DFT results

We ran DFT (r2SCAN) on Cd3BeS2Te2 [Pm] ((001) in-plane biaxial strain of -0.75%) and found that its hole effective mass (harmonic mean over directions) is 0.305 m_e, its total energy per atom referenced to zero strain is 1.044 meV atom⁻¹ and its direction-averaged in-plane stress σip (positive for tension) is -0.703 GPa. When C10H10F6IN2P [C2/m] (-0.5% biaxial strain in the (100) plane) is calculated with DFT (LDA), the hole effective mass (harmonic mean over directions) is 1.645 m_e. We ran DFT (r2SCAN) on LiInGa4Se8 [P-42m] and found that its hole effective mass (harmonic mean over directions) is 1.117 m_e. We ran DFT (r2SCAN) on Ag3HfCl7 [Cm] (remark: doubtful) and found that its hole effective mass (harmonic mean over directions) is 2.344 m_e. We ran DFT (PBEsol) on RbLiPtF6 [P-31c] (remark: doubtful) and found that its hole effective mass (harmonic mean over directions) is 7.317 m_e. We ran rVV10 on C3H5N3O8 [Cmc2_1] (remark: doubtful) and found that its hole effective mass (harmonic mean over directions) is 7.573 m_e. When C9H9ClN2O2 [P-1] ((001) in-plane biaxial strain of +2.4%) is calculated with DFT (LDA), the hole effective mass (harmonic mean over directions) is 2.568 m_e. When Ag2Li2TiS4 [Aem2] is calculated with DFT (r2SCAN), the hole effective mass (harmonic mean over directions) is 1.007 m_e. We ran rMS-RPBEl on alpha-cristobalite silica (+1.5% [001]/[110] shear strain) and found that its hole effective mass (harmonic mean over directions) is 1.661 m_e, its total energy per atom referenced to zero strain is 0.822 meV atom⁻¹ and its shear stress is 1.159 GPa. We ran DFT (r2SCAN) on KBa2BiO5 [Immm] (biaxially strained by -1.5% in the (010) plane, cell otherwise fixed) (remark: doubtful) and found that its hole effective mass (harmonic mean over directions) is 1.796 m_e. We ran DFT (PBEsol) on zinc-blende gallium nitride [F-43m] (uniaxial strain ε = +0.8% along [110]) and found that its hole effective mass (harmonic mean over directions) is 0.367 m_e, its total energy per atom referenced to zero strain is 0.621 meV atom⁻¹ and its uniaxial stress (tension positive) is 2.178 GPa. As measured, unstrained GaN (zincblende, wurtzite) has a hole mass of 0.6 m_e (300 K). When ZrTiPd2Si2 [R3m] ((11-20) in-plane biaxial strain of +2.4%) is calculated with AM05, the hole effective mass (harmonic mean over directions) is 0.715 m_e.